Simulation summary

At the ωB97X-D3(BJ) level, the gas-phase insertion MoCl5 + SiHCl → Mo(SiHCl2)Cl4 (remark: an atom bridges the metal and another atom in the product) shows a Hirshfeld atomic charge q(Mo) in the product of 0.51 e and a Hirshfeld atomic charge q(Si) in the product of 0.23 e.